Calculated properties

Q: What does DFT (PBEsol) give for cadmium mercury zinc selenide (CdHg2Zn3Se6) (Pmm2, orthorhombic)?
A: The V/N is 25.4 Å^3/atom.

Task: estimate the DFT (r2SCAN) result for BaSrNi2Pb6 intermetallic (Amm2, orthorhombic).
Answer: V/N 27.7 Å^3/atom